[r2SCAN] Zn-site W with added H close to the a-Al2O3/a-InGaZn4O7 interface, 0.0 Å into the a-Al2O3 from interface 1 (remark: one site in one model; the passivant doesn't stay bonded at the defect; its depth differs with its charge; not checked against measurements): EB, positive when bound, relative to interstitial H 6.9 Å deep in amorphous InGaZn4O7, EF = E_VBM of amorphous InGaZn4O7 = -0.79 eV, binding energy of H relative to interstitial H at 6.9 Å into the amorphous InGaZn4O7, positive for bound, EF at the a-InGaZn4O7 midgap = -0.79 eV, Eb (positive if bound) vs. interstitial H 6.9 Å into amorphous InGaZn4O7, EF at the conduction band minimum of amorphous InGaZn4O7 = -0.88 eV